Simulation summary

A surface Ni atom (bonded to 6 Al and 4 Ni, and to W of the adsorbate; 0.1 Å below the adsorbate-free surface's top heavy atom) beside reacted W(CO)6 (split into C5O5W (on Al and Ni) and CO (on Ni)) on clean (110)-oriented NiAl surface (coverage 1.08 per nm²) was studied in RPBE ΔSCF on r2SCAN+rVV10 geometries (remark: its lab check passed, but had no case like this; other products may be lower), where its Ni 2p3/2 binding energy (referenced to the Fermi level, calibrated to one measured line) equals 852.57 eV and its XPS chemical shift of Ni 2p3/2 from the substrate component equals -0.30 eV.
A surface Ni atom (bonded to 4 Si, and to Cl of the adsorbate; 0.2 Å above the adsorbate-free surface's top heavy atom) beside intact adsorbed SiH3Cl on pristine NiSi(010) in the Pnma setting with b as the smallest lattice parameter (coverage 0.89 per nm²) was studied in RPBE ΔSCF on r2SCAN+rVV10 geometries (remark: its lab check passed, but had no case like this; the thin slab distorts; the surface is metastable, as it has a lower form; partly dissociated, with a bond stretched by over 18%; its calibration, in a metal, may not carry over; at best metastable, as a reacted form is lower), where its Ni 2p3/2 binding energy (referenced to the Fermi level, calibrated to one measured line) equals 852.88 eV.